| Crystal | Space group | System | Functional | Remark | Result |
|---|---|---|---|---|---|
| rutile SnO2 | P42/mnm | Ni on Sn's site, charge -1, spin 3/2, about D2h symmetry, nucleus: Ni with 6 O at 2.00 to 2.03 Å, part of the defect and with the most spin | DD-PBE0 on HSE06 geometries | the ground state is unsure | net spin on the atom (in its Voronoi cell) 2.203 electrons |
| diamond cubic Si | Fd-3m | W on Si's site, charge -1, spin 1/2, about D2d symmetry, nucleus: Si with 4 Si at 2.35 to 2.36 Å, 3.88 Å from the atom with the most spin, mean of 8 alike | hybrid DFT (HSE06) | - | net spin on the atom (in its Voronoi cell) 0.004 electrons; net p spin on the atom (in its PAW sphere) 0.002 electrons |
| wurtzite AlN | P63mc | Y on Al's site next to a vacancy of N, charge -2, spin 1/2, about Cs symmetry, nucleus: Y with 4 N at 2.22 to 2.90 Å, part of the defect and with the most spin | DD-PBE0 on HSE06 geometries | - | net spin on the atom (in its Voronoi cell) 0.258 electrons |
| hafnium dioxide | Pca21 | scandium–carbon defect pair (ScHf–CO), charge 0, spin 1/2, on the O site with 3 Hf at a mean 2.10 Å, about C1 symmetry, nucleus: Hf with 6 O at 2.09 to 2.36 Å and 1 C at 2.21 Å, 2.21 Å from the atom with the most spin | hybrid DFT (HSE06) | this charge is never the stable one; the electron may be partly the host's own | net spin on the atom (in its Voronoi cell) 0.044 electrons; net s spin on the atom (in its PAW sphere) 0.001 electrons; net p spin on the atom (in its PAW sphere) 0.003 electrons; net d spin on the atom (in its PAW sphere) 0.031 electrons |
| bixbyite yttrium(III) oxide | - | titanium substitutional on yttrium (TiY), charge +2, spin 1/2, on the Y site with 6 O at a mean 2.28 Å, about C1 symmetry, nucleus: Ti with 5 O at 1.85 to 2.13 Å, part of the defect, 2.93 Å from the atom with the most spin | PBEsol on HSE06 geometries | - | net spin on the atom (in its Voronoi cell) -0.013 electrons |
| monoclinic zirconium oxide | - | carbon–carbon defect pair (CO–CO), charge -1, spin 1/2, on the O site with 4 Zr at a mean 2.21 Å and the O site with 3 Zr at a mean 2.09 Å, about C1 symmetry, nucleus: Zr with 6 O at 2.11 to 2.21 Å and 1 C at 2.41 Å, 2.95 Å from the atom with the most spin | PBEsol on HSE06 geometries | this charge is never the stable one | net spin on the atom (in its Voronoi cell) 0.068 electrons |
| zinc-blende gallium monoarsenide | - | gallium–gallium defect pair (GaAs–GaAs), charge -1, spin 1/2, about C1 symmetry, nucleus: Ga with 4 Ga at 2.39 to 2.55 Å, part of the defect and with the most spin | PBEsol on HSE06 geometries | sensitive to the k-mesh | net spin on the atom (in its Voronoi cell) 0.152 electrons |
| 4H-carborundum | - | vanadium substitutional on silicon complexed with a boron substitutional on carbon, 4H polytype, charge -1, spin 1/2, on the quasi-cubic site of C and the quasi-cubic site of Si, about Cs symmetry, nucleus: Si with 4 C at 1.85 to 1.89 Å, 3.1 Å from the atom with the most spin, mean of 2 alike | r2SCAN on HSE06 geometries | a mean over unlike nuclei or directions; sensitive to the k-mesh | net spin on the atom (in its Voronoi cell) 0.010 electrons |
| hafnium zirconate | Pc | tantalum–aluminum defect pair (TaHf–AlHf), polar orthorhombic phase, Hf and Zr in alternate (001) planes, charge -1, spin 1/2, about C1 symmetry, nucleus: Hf with 7 O at 2.04 to 2.26 Å, 3.78 Å from the atom with the most spin | r2SCAN on HSE06 geometries | - | net spin on the atom (in its Voronoi cell) 0.006 electrons |
| monoclinic gallia | - | silicon–magnesium defect pair (SiGa–MgGa), charge +1, spin 1/2, on the Ga site with 4 O at a mean 1.84 Å and the Ga site with 6 O at a mean 2.00 Å, about C1 symmetry, nucleus: Ga with 4 O at 1.83 to 1.87 Å, 4.36 Å from the atom with the most spin | DD-PBE0 on HSE06 geometries | - | net spin on the atom (in its Voronoi cell) 0.001 electrons |
| hexagonal La2O3 | P-3m1 | Hf on La's site next to a vacancy of O, charge -3, spin 1, on the O site with 4 La at a mean 2.39 Å, about Cs symmetry, nucleus: La with 6 O at 2.38 to 3.01 Å, with the most spin | r2SCAN on HSE06 geometries | the ground state is unsure | net spin on the atom (in its Voronoi cell) 0.388 electrons |
| diamond-cubic germanium | - | substitutional copper impurity (CuGe), at the measured lattice, charge -2, spin 1/2, about Cs symmetry, nucleus: Ge with 4 Ge at 2.45 to 2.47 Å, 5.95 Å from the atom with the most spin, mean of 2 alike | hybrid DFT (HSE06) | probably depends on the cell's size; sensitive to the k-mesh | net spin on the atom (in its Voronoi cell) 0.039 electrons; net s spin on the atom (in its PAW sphere) 0.004 electrons; net p spin on the atom (in its PAW sphere) 0.020 electrons; net d spin on the atom (in its PAW sphere) 0.001 electrons |
| cubic gallium monophosphide | - | vacancy–silicon defect pair (VGa–SiGa), charge 0, spin 1, about Cs symmetry, nucleus: P with 4 Ga at 2.36 to 2.39 Å, 3.85 Å from the atom with the most spin, mean of 2 alike | hybrid DFT (HSE06) | - | net spin on the atom (in its Voronoi cell) 0.040 electrons; net s spin on the atom (in its PAW sphere) 0.002 electrons; net p spin on the atom (in its PAW sphere) 0.024 electrons |
| hafnon (hafnium(IV) silicate) | - | bismuth substitutional on hafnium (BiHf), charge 0, spin 1/2, about D2d symmetry, nucleus: Bi with 8 O at 2.21 to 2.35 Å, part of the defect and with the most spin | PBEsol on HSE06 geometries | - | net spin on the atom (in its Voronoi cell) 0.231 electrons |
| alpha-quartz silicon(IV) oxide | P3221 | magnesium–hafnium defect pair (MgSi–HfSi), charge -1, spin 1/2, about C1 symmetry, nucleus: Si with 4 O at 1.61 to 1.65 Å, 4.15 Å from the atom with the most spin | DD-PBE0 on HSE06 geometries | HSE06, which gave the structure, may spread the hole too far | net spin on the atom (in its Voronoi cell) 0.000 electrons |
| alpha-aluminium oxide | R-3c | hafnium–fluorine defect pair (HfAl–FO), charge -1, spin 1/2, about C1 symmetry, nucleus: F with 1 Al at 1.76 Å and 1 Hf at 2.11 Å, part of the defect, 2.11 Å from the atom with the most spin | r2SCAN on HSE06 geometries | - | net spin on the atom (in its Voronoi cell) 0.066 electrons |
| α-gallium mononitride | - | cadmium–cadmium defect pair (CdGa–CdGa), charge +1, spin 3/2, about C1 symmetry, nucleus: Cd with 4 N at 2.12 to 2.23 Å, part of the defect, 2.17 Å from the atom with the most spin | PBEsol on HSE06 geometries | - | net spin on the atom (in its Voronoi cell) 0.065 electrons |
| zinc-blende indium monophosphide | - | vacancy–nitrogen defect pair (VP–NP), charge 0, spin 1/2, about C1 symmetry, nucleus: P with 4 In at 2.54 to 2.64 Å, 2.64 Å from the atom with the most spin, mean of 2 alike | hybrid DFT (HSE06) | this charge is never the stable one | net spin on the atom (in its Voronoi cell) 0.068 electrons; net s spin on the atom (in its PAW sphere) 0.009 electrons; net p spin on the atom (in its PAW sphere) 0.031 electrons; net d spin on the atom (in its PAW sphere) 0.001 electrons |
| zinc-blende SiGe | F-43m | chromium substitutional on silicon (CrSi), an ordered alloy, charge 0, spin 1, about Td symmetry, nucleus: Si with 4 Ge at 2.39 to 2.40 Å, 3.92 Å from the atom with the most spin, mean of 12 alike | DD-PBE0 on HSE06 geometries | may be spin-contaminated | net spin on the atom (in its Voronoi cell) -0.013 electrons |